First-principles data

crystal, space group, system, functional, remark, highest-frequency Γ mode without LO–TO splitting [cm-1]
BGaTi, "P-6m2, hexagonal", "+1% biaxial strain in the (0001) plane, other dimensions held", GGA-PBEsol, without LO-TO splitting, 613
MgCd2WO6, R3, at 2.5 GPa, r²SCAN, without LO-TO splitting, 832